Q: What does r2SCAN+rVV10 give for wurtzite AlN ((0001) film at +1% biaxial strain)?
A: The cell volume normalized per cation site is 21.04 Å^3, the lattice parameter ratio c/a is 1.577, the average internal cell parameter u, in units of c is 0.3844 and the half the trace of the in-plane stress tensor (tensile positive) is 4.7 GPa.

Q: What does transition-state theory on rev-vdW-DF2//r2SCAN+rVV10 give for the reaction N-H* + SiH4 → N-SiH3* + H2 on amorphous Si2N2O with surface coverages of 1.7 nm⁻² for NH2, 3.4 nm⁻² for OH and 3.4 nm⁻² for NH (10 Pa gas pressure, 1.18 nm² cell) (remark: this method missed its lab check on sticking probabilities; its edge-sharing tetrahedra may be unusually reactive; one patch of a glass that a learned potential made; the slab has a lower form; with estimated vibrations)?
A: The log10 of net reaction events per site per second at 150 °C, disregarding competing reactions is -13.4, the log10 of net reaction events per site per second at 250 °C, disregarding competing reactions is -10.7, the log10 of net reaction events per site per second at 350 °C, disregarding competing reactions is -8.9 and the log10 of net reaction events per site per second at 450 °C, disregarding competing reactions is -7.5.

Q: What does LDA give for tetragonal (P42/nmc) HfO2 doped with Si on 3.12% of the cation sites, plus uncompensated vacancies on 1.56% of the O sites (unstressed, disorder represented by a single Hf31SiO63 quasirandom cell) (remark: the same calculation in r2SCAN+rVV10 missed its lab check)?
A: The relative energy (polar Pca2_1 phase = 0) is 33.2 meV per formula unit.

Task: estimate the HSE06 on r2SCAN+rVV10 geometries result for polar orthorhombic (Pca21) ZrO2 ((111) film at 0% biaxial strain, uniform polarization reversal with the polar and spacer layers swapping roles).
Answer: computed E_gap (at the transition state) 5.82 eV

Q: What does r2SCAN give for substitutional Cl on the Al site at the Σ7(321)[-111] symmetric tilt grain boundary in CsCl-type NiAl (1.09 at/nm² of solute)?
A: The shortest Cl-Ni contact is 2.22 Å, the shortest Cl-Al contact is 2.40 Å, the Bader charge on the chlorine solute is -0.78 e and the increase in normal expansion over the pure, solute-free grain boundary is 0.11 Å.

Task: estimate the ωB97M-V without VV10//ωB97X-D3(BJ) result for gaseous PtHMe3 (name: hydridotrimethylplatinum).
Answer: molecular dipole moment 0.54 D

Task: estimate the rev-vdW-DF2 on r2SCAN+rVV10 geometries result for one H2O molecule in amorphous phase of Si4O5N2 (bottleneck of one simulation box, ring composition Si6N3O3, nearest atom of the unperturbed glass 1.77 Å from the center, minimum guest–host separation r(H···N) = 1.87 Å) (remark: not checked against measurements; a learned potential made the glass; for the intact gas, which may also react with the glass).
Answer: energy barrier for permeation from the gas phase to the highest saddle point on the most favourable path through the glass 0.59 eV and bottleneck energy of the easiest diffusion path through the glass, relative to the most stable site 1.10 eV

Q: What does rev-vdW-DF2 give for oxygen interstitial in the subsurface region of Al3Ti(110) (Al-terminated) (O coverage 5.7 atoms/nm² (4 per cell), most weakly bound atom at its most stable site 2.15–4.3 Å below the surface, the rest staying adsorbed) (remark: this method missed its lab check on pure metals; reference state: metastable, as a structure with another adatom moved lies lower)?
A: The energy with respect to surface-adsorbed O is 1.48 eV.